Computed values

- VMoC<sub>2</sub> (P6<sub>3</sub>/mmc): r2SCAN formation enthalpy -0.29 eV per atom
- K<sub>2</sub>PdPt<sub>2</sub>Se<sub>4</sub> (Fmmm): r2SCAN+rVV10 electron effective mass 0.66 m_0